## Bi3Al5O12 (Ia-3d)
r2SCAN results
degree of cancellation of the positive thermal expansivity contribution by negative-γ phonon modes at T = 300 K (r2SCAN meta-GGA): 0.00 %

## CaFe2O4-type BaGd2O4
r2SCAN results
degree of cancellation of the positive thermal expansivity contribution by negative-γ phonon modes at T = 300 K (r2SCAN meta-GGA): 0.00 %
orientationally averaged coefficient of linear thermal expansion αL at 300 K from fully quasiharmonic r²SCAN calculations: 10.6 ppm/K

## η-carbide Mo3Mn3C
r2SCAN results
degree of cancellation of the positive thermal expansivity contribution by negative-γ phonon modes at T = 300 K (r2SCAN meta-GGA): 0.00 %
orientationally averaged coefficient of linear thermal expansion αL at 300 K from fully quasiharmonic r²SCAN calculations: 8.5 ppm/K
E·⟨αL⟩² (⟨αL⟩ from r2SCAN at T = 300 K): 20.6 J/(m³ K²)

## double perovskite Ba2DyReO6
r2SCAN results
degree of cancellation of the positive thermal expansivity contribution by negative-γ phonon modes at T = 300 K (r2SCAN meta-GGA): 1 %
orientationally averaged coefficient of linear thermal expansion αL at 300 K from fully quasiharmonic r²SCAN calculations: 8.8 ppm/K
r2SCAN thermal pressure coefficient in the high-temperature limit: 4.46 MPa/K